crystal  case  method  remark  distance from Ga to its nearest bonded As neighbour [angstrom]  distance from Ga to its farthest bonded As neighbor [angstrom]  Ga(surface)-O(adsorbate) bond distance [angstrom]
pristine GaAs (110) facet  surface Ga atom (bonded to 3 As, and to O of the adsorbate; 0.5 Å below the adsorbate-free surface's top heavy atom) beside intact adsorbed H2O2, θ = 0.74 nm⁻²  r2SCAN+rVV10  at best metastable, as a reacted form is lower  2.43  2.44  2.13